compound & space group & functional & remark & enthalpy of mixing ΔH_mix from the R3 end members Zn₃Al₂Se₆ and Cd₃Al₂Se₆ [meV atom⁻¹] \\
\hline
Zn2CdAl2Se6 & P1 & hybrid DFT (HSE06) & doubtful: it includes the strain energy of another functional's geometry & 1.253 \\